Task: estimate the ωB97X-D3(BJ) result for the gas-phase reaction between OsO4 and HCHO yielding the addition product OsO2(HCOO)(OH).
Answer: net charge on the Os atom in reactant 1 by Hirshfeld partitioning 0.97 e, bond distance d(H–C) (reactant 2, reacting bond) 1.12 angstrom and Mayer bond index for the H-C bond that reacts in the second reactant 0.94